We ran r2SCAN+rVV10 on the reaction B-O + HCl → B-Cl + H-O of one molecule with one B-O bond in borosilicate glass with four B to 15 Si (modelled as Si30B8O72) (at one 1.36 Å bond picked as typical, with the attacked B bonded to 3 O, and the leaving O to 1 B and 1 Si at an angle of 143° to the bond, at the transition state) (remark: the glass is a bond-switching model; the highest of 2 saddles) and found that its atoms-in-molecules (AIM) charge on the B undergoing attack is 2.37 e, its Bader charge on the leaving O atom is -1.55 e, its q$_{Bader}$(Cl of the molecule) is -0.62 e and its Bader effective charge of the H atom that undergoes transfer is 0.61 e.